- Zn3CaSe4 (space group P-43m): PBEsol calculated Eg^dir 1.328 eV
- Sc6Sn2SiTe3 (space group C2/m), at 2 GPa: HSEsol+SOC N(E) within ~0.4 eV of EF 0.178 states/eV per atom
- ordered Cd0.4Hg0.4Zn0.2Se (space group R3m), biaxial ε∥ = +1.2%, (10-10) plane: HSE06 average volume per atom 28 A^3/atom
- InAg2Ti (space group F-43m), lattice parameters set to ZrAg2In values: LDA N(E) within ~0.2 eV of EF 0.679 states/eV per atom, average electron speed at the Fermi level 3.005 10⁵ m/s
- BiY6O12 (space group R-3), biaxial ε∥ = -3%, (11-20) plane: r²SCAN average volume per atom 13 A^3/atom
- Zn5Be2S5Te2 (space group R3m): PET-OMat-S (machine-learned potential) G_Hill 26.84 GPa, E_VRH 70.24 GPa, second-order elastic constant C11 91.98 GPa, second-order elastic constant C12 41.66 GPa, second-order elastic constant C13 38.52 GPa, second-order elastic constant C33 136.0 GPa
- Ti2CoAl8 (space group P4/mmm), on the lattice of Zr2CoAl8: SCAN N(E) within ~0.4 eV of EF 0.473 states/eV per atom
- W2InScO8 (space group P-3m1), pressure: 4 GPa: HSE06 calculated Eg^dir 3.706 eV
- Pb3Hg2S3Te2 (space group R3m): BEEF-vdW (remark: doubtful: it includes the strain energy of another functional's geometry) ΔHf -0.2 eV/atom
- ordered In0.4Ga0.4Al0.2As (space group I-4m2), lattice parameters set to In2Ga2AlSb5 values: HISS calculated Eg 0.0 eV
- TiHfN2S (space group I4mm), biaxial ε∥ = +0.5%, (001) plane: MS0 average volume per atom 18 A^3/atom
- Al4NiRu3 (space group Pmmm): r²SCAN e-ph coupling constant 0.234, electronic mean free path ℓ at room temperature 14.08 nm